Simulation summary

We ran PBE on monoclinic Mn₂PI [Cm] (-3% strain applied along the [100] axis) and found that its net magnetic moment μ is 0.00 Bohr magnetons per atom.

When rhombohedral TaHf₃N₄ [R3̄m] (under 1.5 GPa) is calculated with r2SCAN, the unit cell dimension a is 3.176 Å, the c-axis lattice parameter is 30.95 Å, the mass per unit volume is 14.23 g/cc and the mean nearest-neighbour (NN) spacing is 2.237 Å.